Calculated properties

formula; space group; case; functional; remark; result
HfO₂ in the centrosymmetric orthorhombic Pbcn structure with aluminum and germanium substituting for 12.5% and 6.25% of the cations, respectively, and charge-balancing vacancies at 3.12% of the oxygen positions; -; relaxed lattice parameters and positions (zero stress), one Hf₂₆Al₄Ge₂O₆₂ SQS, no configurational averaging; HSE06 on r2SCAN+rVV10 geometries; "not checked against measurements; the polar phase is strongly distorted"; "highest occupied level relative to that of the polar Pca2_1 phase, aligned at the anions -0.17 eV; CBM relative to the polar Pca21 phase's CBM, anion-aligned -0.50 eV"
InGaZnO₄; P2/m; vanadium incorporated on the Ga sublattice, cation-ordered cell, M = 0 μB at charge +2, M = 1 μB at charge +1; DD-r2SCAN; such values missed their lab check; "vertical photoluminescence energy for electron capture at charge +2 0.95 eV; vertical excitation energy from the defect level to the CBM, initial charge state +1 3.43 eV; Eem for hole capture at q = +1 (vertical, if radiative) 0.66 eV; E_opt (vertical), hole photoionization to the valence band from charge +2 3.13 eV"
Ni4 on θ-TaN(0001) terminated by a full NH layer in place of the next N; -; most favorable stacked or standing-up configuration; PBEsol; an idealized termination; "r_min(Ni-Ni) within the cluster 2.34 Å; min. distance to a surface nitrogen atom 1.90 Å; total Bader charge of the cluster 0.90 e; cluster-projected net spin moment, Hirshfeld scheme 1.3 Bohr magnetons; cluster adhesion energy referenced to the unrelaxed gas-phase cluster in its supported shape (positive means bound) 5.10 eV"
wurtzite Al₀.₆₇Sc₀.₃₃N(0001) thin-film capacitor with its top and bottom Al(111) electrodes shorted together; -; 8 cation planes thick, ordered alloy with zigzag chains of the rarer cation, fcc Al strained to fit the film, abrupt single-domain model, with 1 N added for each outermost cation at its top interface, polarized toward the top interface; TASK on r2SCAN+rVV10 geometries; "not checked against measurements; an electrode reconstructed; a band edge is near the Fermi level in r2SCAN+rVV10, so carriers may spill into the film"; electric field across the film thickness (negative when opposing the polarisation) -4.0 MV/cm
interstitial O in amorphous In2O3; -; charge -2, as an oxide ion, with O bonded to In at 2.08 Å, In at 2.16 Å, In at 2.32 Å, In at 2.35 Å; r2SCAN; a learned potential made the glass; "largest harmonic vibrational wavenumber with only the defect atoms free to move 547 cm⁻¹; Bader partial charge on that oxygen -1.30 e"
an O vacancy near the interface of Al2O3 on cation-terminated In0.5Ga0.5As(001); -; 4.5 Å into the amorphous Al2O3 from interface 2, the lower cation-terminated (001) face of In0.5Ga0.5As against Al2O3, at a site bonded to 3 Al; HISS; "one site in one model; a lower structure may be missing; the same calculation in HSE06 missed its lab check"; defect effective U parameter centered on charge state +1 0.06 eV
the gas-phase reaction CH3C(CH2)OH → CH2CCH2 + H2O; -; -; transition-state theory on ωB97M-V//PBE0-D3(BJ) with Lindemann falloff; this method missed its lab check on main-group rates; log10(k/s⁻¹) at 300 °C and 100 Pa N₂ -16.3
AlN; -; Ge incorporated on the N sublattice (Ge_N), charge 0, spin 1/2, about C1 symmetry, nucleus: Ge with 4 Al at 2.24 to 2.28 Å, part of the defect and with the most spin; PBEsol on HSE06 geometries; the isotropic part lacks core polarization; "isotropic hyperfine coupling A_iso of the ⁷³Ge nucleus 5.23 MHz; ⁷³Ge axial hyperfine parameter b (defined by A∥ = a + 2b) -30.0 MHz"
epsilon-CoSi; -; Rh incorporated on the Co sublattice (Rh_Co); PBEsol; not checked against measurements; "relaxation volume ΔV_rel 5.1 Å3; formation energy sensitivity to equibiaxial tensile strain in the (001) plane, ∂E_form/∂ε -94 meV/%; ∂E_form/∂ε for [100] uniaxial loading with free lateral relaxation, tensile strain positive -34 meV/%"
(CH₃)₃CNH₂* → (CH₃)₃CNH* + H* on N/Ti-terminated TiN(100); -; -; rev-vdW-DF2; this method missed its lab check; "energy barrier for the surface reaction from the adsorbed initial state 1.05 eV; ETS relative to the gas-phase reactant -0.01 eV"
Rh; Fm-3m; Ti impurity; optB86b-vdW on r2SCAN geometries; the same calculation in r2SCAN missed its lab check on differences between solutes; activation energy for vacancy-mediated diffusion at equilibrium, referenced to the most stable site 3.91 eV
bare W(110); -; "Mo(CO)6 adsorbed on a full inhibitor layer of trimethoxy(propyl)silane (bound by Si(nPr)(OMe)3 → SiC5H13O2* + CH2O* + ½ H2; 2.0 per nm²), less one molecule per cell,, 1.48 nm² cell"; transition-state theory on r2SCAN+rVV10; "not checked against measurements; the reference layer relaxed to a lower form; with estimated vibrations"; "Arrhenius activation energy of molecular desorption at 250 °C 0.83 eV; log₁₀ of the Arrhenius prefactor for desorption of the intact molecule, in s⁻¹, at 250 °C 19.5; log10 of the first-order rate constant for molecular desorption in s⁻¹ at 150 °C 9.6; log10 of the first-order rate constant for molecular desorption in s⁻¹ at 250 °C 11.5; log10 of the first-order rate constant for molecular desorption in s⁻¹ at 350 °C 12.8"
amorphous phase of In-Ga-Zn-O with 1:3:2 cation stoichiometry; -; "O atom (bonded to 2 Ga and 1 Zn; 3.56 Å from the defect) at an O vacancy holding one H (charge +1; as H on metal; the missing O was bonded to 1 In, 1 Ga and 2 Zn; nearest metals Ga at 1.8 Å, Zn at 1.9 Å, In at 2.4 Å, Zn at 2.6 Å and Ga at 3.6 Å)"; r2SCAN; "not checked against measurements; a learned potential made the glass; without the cell's charged background, about 0.2 eV higher per unit of positive charge; with the core hole its sign may differ"; "O 1s binding energy shift in the initial-state approximation, relative to the O mean in the pristine film 0.28 eV; initial-state chemical shift of the O 1s XPS binding energy from the same atom's defect-free value -0.06 eV"
solid In(hfac)3; -; molecular solid in P21/c, primitive cell of 4 formula units, assumed to pack like the corresponding chromium compound; r2SCAN-D4//rev-vdW-DF2; the same calculation in rev-vdW-DF2 missed its lab check on differences between like compounds; "ΔE_sub (static, no vibrations) 124.7 kJ mol⁻¹; sublimation enthalpy at 298 K, estimated as the static lattice energy magnitude minus 2RT 119.7 kJ mol⁻¹; ΔE_disp (D4 part of the static sublimation energy) 78.3 kJ mol⁻¹"
gas-phase reaction Cd(OEt)2 → Cd(OEt) + OEt; -; -; a collision-limit estimate on ωB97M-V//PBE0-D3(BJ); not checked against measurements; "upper bound on log10(k∞/s⁻¹) at 200 °C -10.9; upper bound on log10(k∞/s⁻¹) at 300 °C -5.4; upper bound on log10(k∞/s⁻¹) at 400 °C -1.6"
rhombohedral Sb₂Te₃; -; Mg incorporated on the Sb sublattice (Mg_Sb); HSE06; this method missed its lab check; "most positive stable charge 0.00 e; minimum stable charge state -1 e"
CaPdCd2; Pnma; r2SCAN structure, axes c < a < b; LAK + Boltzmann transport with a constant relaxation time; "the same calculation in r2SCAN missed its lab check on Hall coefficients for a constant mean free path; the mean Hall coefficient's sign depends on the scattering that is assumed"; "normal Hall coefficient at 295 K (low field along a, negative for n-type conduction) -2.80 ×10⁻¹⁰ m³/C; 295 K ordinary Hall coeff. (low field, B along b, − for electrons, + for holes) 0.074 ×10⁻¹⁰ m³/C; low-field ordinary RH (295 K, H ∥ c) 2.05 ×10⁻¹⁰ m³/C; direction-averaged ordinary low-field Hall coefficient RH at 295 K (negative for electrons) -0.225 ×10⁻¹⁰ m³/C"
amorphous HfO2 with 6.7 OH per nm², carrying the product of O-H* + RuCp2 → O-Ru(C5H5)* + CpH; -; H2 adsorbed, A = 1.19 nm² per cell; r2SCAN+rVV10; "one patch of a glass that a learned potential made; the reference surface relaxed to a lower form"; "d(H_ads–Ru_surf), shortest 1.73 Å; maximum H-H bond elongation in the molecule upon adsorption 17 %; Q_Bader(adsorbate) -0.04 e"
reaction HBr* → Br* + H* on Si-terminated C54-TiSi2(111) precovered with 8.8 Br per nm²; -; in-plane cell area 1.36 nm²; optB88-vdW//rev-vdW-DF2; "the same calculation in rev-vdW-DF2 missed its lab check on clean surfaces' barriers; the surface itself rearranges; an adsorbed state may be short-lived; the layer has a lower arrangement that the search missed; the layer rearranges into a higher form than its reference, and a lower one may exist; the search may have missed a lower arrangement of the layer; may include a further rebuilding of the surface; the layer is metastable"; energy barrier for the surface reaction from the adsorbed initial state 0.95 eV
La/Ta co-doped tetragonal Hf₀.₅Zr₀.₅O₂ (P42/nmc) with 6.25% La and 6.25% Ta on the cation sites; -; relaxed lattice parameters and positions (zero stress), one Hf₁₄Zr₁₄La₂Ta₂O₆₄ SQS, no configurational averaging; r2SCAN+rVV10; this method missed its lab check; energy relative to the polar orthorhombic Pca2_1 phase 25.6 meV per formula unit
isolated system of one neutral phosphorus atom and one neutral iridium atom; -; lowest-energy state found, separate α and β spatial orbitals; scalar-relativistic r2SCAN; -; "mean-square total spin ⟨S²⟩ at a distance of 0.25 Å 2.01; mean-square total spin ⟨S²⟩ at a distance of 0.3 Å 2.01; mean-square total spin ⟨S²⟩ at a distance of 0.35 Å 2.01; mean-square total spin ⟨S²⟩ at a distance of 0.4 Å 2.01; mean-square total spin ⟨S²⟩ at a distance of 0.45 Å 2.01; mean-square total spin ⟨S²⟩ at a distance of 0.5 Å 2.01"
hydroxylated MgO(111) with 13.1 bridging OH/nm², plus 6.6 adsorbed HF/nm²; -; surface area of 0.92 nm² per cell; r2SCAN+rVV10; a rebuilt layer, which a real surface needn't reach; modification-induced vacuum level shift, measured against the potential deep inside the slab 2.10 eV
α-cristobalite SiO₂(101) terminated by 4.9 non-geminal single silanol groups per nm²; -; reaction O-H* + AlMe2Cl → O-AlMeCl* + CH4 (first ligand exchange), A = 1.63 nm² per surface cell; r2SCAN+rVV10; this method missed its lab check on barriers; "activation energy with respect to the adsorbed reactant 0.67 eV; ΔETS with reactants at infinite separation as reference -0.78 eV; Eb,rev referenced to the adsorbed products 2.23 eV"
GaAs; -; F interstitial (Fᵢ), charge state -1, free-carrier scattering neglected, defect concentration 1 × 10²⁰ cm⁻³; HSE06 (partly with r2SCAN force constants) + T-matrix and Boltzmann transport; "the same calculation in r2SCAN missed its lab check on dopants that give free carriers; the defect's scattering is probably a little low"; "phonon thermal conductivity degradation (T = 300 K) 44 %; Δ(1/κ) at 300 K 17 m K/kW"
gas-phase reaction of Zn(OH) with a free electron to produce Zn and the OH⁻ anion; -; -; PBE0-D3(BJ)//ωB97X-D3(BJ); not checked against measurements; thermochemical reaction threshold ΔE(0 K) 0.19 eV
RuP3; P-1; -; RPBE//rev-vdW-DF2; not checked against measurements; heat of formation (from solid Ru and black phosphorus) -0.53 eV per atom
amorphous In-Zn mixed oxide with a molar In-to-Zn ratio of 1:3; -; O atom (neighbours Zn at 1.98 Å (which has 4 O), Zn at 2.09 Å (4 O), In at 2.13 Å (5 O), In at 2.14 Å (5 O)), defect-free quenched model 3 in its rearranged, lower-energy state, convolved with a 1 eV broadening function, energy axis calibrated on the observed ZnO peak; LAK with a full core hole on r2SCAN geometries; "such values missed their lab check; a learned potential made the glass"; "O K-edge onset energy (σ = 0.25 Mb) 531.64 eV; O K-edge XAS centroid (528–548 eV) 538.49 eV; photon energy of the 1st of 4 absorption maxima at the oxygen K edge 533.2 eV; O K-edge absorption peak energy (2nd of 4 peaks) 535.1 eV; E_peak (O K-edge absorption, peak 3 of 4) 537.4 eV; 4th peak energy in O K-XANES (of 4 peaks) 543.3 eV"
the reaction SiC* → C* + Si* on Si-terminated tetragonal WSi2(112); -; -; r2SCAN+rVV10//rev-vdW-DF2; "the same calculation in rev-vdW-DF2 missed its lab check; the surface itself rearranges"; energy barrier for the surface reaction from the adsorbed initial state 1.21 eV
HF-induced splitting of the Si–N bond in a water-solvated silicon nitride cluster (Si(NH₂)(OH)₂-NHSiH₃); -; 3 added explicit waters, c(etchant) = 1 mol/L, along the associative path; DLPNO-CCSD(T)/CBS//B3LYP-D4 plus ωB97M-V/SMD solvation; this method missed its lab check; ΔG of the product complex vs. separated reactants (25 °C) -76.0 kJ mol⁻¹
3C-SiC; F-43m; Mg on Si's site, in its lowest form at each charge; HSE06; not checked against measurements; "CTL (0/-1) referenced to the valence band edge, cell volume changed hydrostatically by -1.5% 0.829 eV; CTL (0/-1) referenced to the valence band edge, cell volume changed hydrostatically by +1.5% 0.818 eV; Ev-referenced 0/-1 charge-state transition energy at -2% biaxial strain in the (001) plane, most favourable orientation 0.794 eV; Ev-referenced 0/-1 charge-state transition energy at +2% biaxial strain in the (001) plane, most favourable orientation 0.712 eV; ε(0/-1) − E_VBM for the lowest-energy orientation under [110] uniaxial stress at -1% strain 0.749 eV; ε(0/-1) − E_VBM for the lowest-energy orientation under [110] uniaxial stress at +1% strain 0.805 eV"
amorphous Ta₂O₅ with 4.7 OH/nm²; -; "reaction [C2H3O2]* + MoO2Cl2 → Cl* + [C2H3O2]MoO2Cl* at a full inhibitor layer of acetic acid (bound by AcOH + OH* → C2H3O2* + H2O; 3.9 per nm²), 1.27 nm² supercell, gas pressure 10 Pa"; transition-state theory on HSE06-D3(BJ)//r2SCAN+rVV10; "not checked against measurements; a lower path may exist; from a constrained structure, not a true saddle; in the adsorbed product the ligand only bridges to the surface; one patch of a glass that a learned potential made; the product can fall back, so it assumes a further step that takes 1 s; the reference layer relaxed to a lower form; the slab has a lower form; the top may be a constrained point on the way into the layer; with estimated vibrations"; "common logarithm of the net per-site reaction rate in s⁻¹ at 250 °C, competition from other reactions ignored -6.7; common logarithm of the net per-site reaction rate in s⁻¹ at 400 °C, competition from other reactions ignored -8.5; common logarithm of the net per-site reaction rate in s⁻¹ at 550 °C, competition from other reactions ignored -9.7"
bare Ru(0001) slab; -; inhibitor layer of phenylphosphonic acid (bound by PhPO3H2 → PC6H6O3* + ½ H2), 1.57 nm² slab cell, inhibitor loading 0.6 molecules/nm²; r2SCAN+rVV10; -; "average O-Ru distance in the surface bonds 2.11 Å; average C-Ru distance in the surface bonds 2.14 Å; mean Q_Bader of a molecule's largest adsorbed fragment -1.09 e; change in cell dipole moment relative to the uninhibited surface, positive with the positive end outward 0.63 e Å"